Calculated properties

## ScTaO4 (scandium orthotantalate) [C2/c], on the lattice of LuTaO4
HSE06+BSE results
EB of the lowest-lying direct exciton: 0.574 eV
photon energy of the first optically allowed exciton resonance: 4.964 eV
n at 589 nm including e–h interaction: 2.304

## RhPt2Sn [P4/mmm], +1.2% uniaxial strain along [110]
DFT-HSE06 results
computed band gap: 0.00 eV